DFT results

DFT (PBE) gives a sheet of HfSnTe2Se2 (remark: doubtful) an E_vac − EF of 5.41 eV. DFT (PBE) gives the (0 1 0) FeNiB2 surface (Amm2, orthorhombic) (thickness t = 5.8 Å) an E_vac − EF of 4.68 eV. revTPSS gives InAl2PAs2 (I-4m2, tetragonal) a hole eff. mass (directional harmonic avg.) of 0.228 m_e. PET-OMat-S (machine-learned potential) gives MnSb4 (C2/m) a B0 of 37 GPa. DFT (PBEsol) predicts that Zr substituting for Nb in A15 Nb3Sn (Pm-3n) (16.7% Zr) (remark: doubtful: the average over energy may be far from the value at the Fermi level itself, and can even change the other way) has a N(E) within ~0.4 eV of EF of 1.214 states/eV per atom. r2SCAN+rVV10 gives a neutral vacant Zn site (site 6 of 6) in MgZn3O4 (P3m1, trigonal) (48-atom simulation cell) (remark: doubtful: the moment doesn't fit the electron count, so bands are partly filled on this k-mesh) a total spin moment per cell of 1.739 Bohr magnetons and a maximum site-projected spin moment of 0.362 Bohr magnetons. DFT (r2SCAN) predicts that the (11-20) surface of CuAlTe2 (R-3m) (5.9 Å film) has a N(E) within ~0.2 eV of EF of 0.375 states/eV per atom. r2SCAN+D3(BJ) gives Bi substituting for Nb (site 1 of 2) in Nb2WMoS8 (Pmm2, orthorhombic) (dopant: Bi, 25%) a unit cell dimension a of 3.314 Å, a unit-cell edge length b of 12.12 Å, a unit-cell parameter c of 5.806 Å, an average nearest-neighbor distance at the 6-coordinate dopant site of 2.650 Å and a relative change in volume per atom of 4.173 %. PBE+U gives delafossite PtCoO2 (remark: doubtful) a N(E) within ~0.2 eV of EF of 0.141 states/eV per atom. MACE-MPA-0 (machine-learned potential) gives Ti2PtNiSi2 (P21/m, monoclinic) an average volume per atom of 14.2 Å³ per atom. DFT (PBEsol) predicts that the (0001) α-quartz GeO2 surface (thickness t = 5.7 Å) has a film thickness t from the outermost nuclear positions of 4.820 Å. DFT (r2SCAN) predicts that a neutral vacant Ti site in D022 TiAl3 (Al-rich environment, 36 atoms per supercell) has a defect formation energy of 0.94 eV.